Calculated properties

formula & space group & system & method & remark & result \\
\hline
monoclinic zirconium(IV) oxide & P2_1/c & substitutional gallium impurity at the zirconium site next to a substitutional gallium impurity at the zirconium site, charge -2, atom: O with 1 Ga at 1.96 Å and 2 Zr at 2.14 to 2.17 Å, 2.0 Å from the defect & HSE06 ΔSCF on r2SCAN geometries & such values missed their lab check & O 1s core-level shift relative to the same site in the perfect crystal -0.87 eV; O 1s core-level binding energy shift relative to the average over O sites in the perfect crystal -0.62 eV \\
amorphous indium-gallium oxide (2:1 In:Ga) & - & O atom (bonded to 2 In and 2 Ga; 3.50 Å from the defect) at interstitial H (charge -1; as a hydroxyl; nearest metals Ga at 2.5 Å, In at 2.7 Å, In at 2.8 Å, In at 3.0 Å and In at 3.1 Å) & r²SCAN & not checked against measurements; a learned potential made the glass; it may ionize in a larger cell; metals trap two of the electrons, and in HSE06 such forms are almost never as stable as charge +1; includes a lasting rearrangement of the glass; without the cell's charged background, about 0.2 eV higher per unit of positive charge; with the core hole its sign may differ & initial-state oxygen 1s core-electron binding energy minus its mean value in the film without defects -0.38 eV; initial-state O 1s core-level binding energy shift relative to the same atom in the defect-free structure -0.26 eV \\
Fe_n cluster (n = 6) on a clean wurtzite ZnO(10-10) slab & - & most stable configuration found, no reaction with the surface & GGA-PBEsol & the same calculation in r2SCAN+rVV10 missed its lab check; a larger cell may hold a lower, longer shape; rests on an intact structure that is metastable against reacting with the surface; the flat form isn't level & energy gain per atom on clustering of isolated adatoms (positive if clustering is favourable) 1.37 eV; energy to remove one atom from the cluster as an isolated adatom 1.45 eV; formation energy per atom relative to the bulk metal 1.73 eV; Eb = (E_slab + n E_atom − E_cluster/slab)/n 3.93 eV; fragmentation energy, N → 4 + 2 atoms, both fragments adsorbed 2.05 eV; fragmentation energy, N → 3 + 3 atoms, both fragments adsorbed 1.82 eV \\
gaseous GaO & - & name: gallium monoxide & binary-encounter-Bethe (BEB) theory on G0W0 levels//ωB97X-D3(BJ) & not checked against measurements & 100 eV total electron ionisation (EI) cross-section 5.05 Å²; 200 eV total electron ionisation (EI) cross-section 4.34 Å²; 500 eV total electron ionisation (EI) cross-section 2.85 Å²; 1000 eV total electron ionisation (EI) cross-section 1.85 Å² \\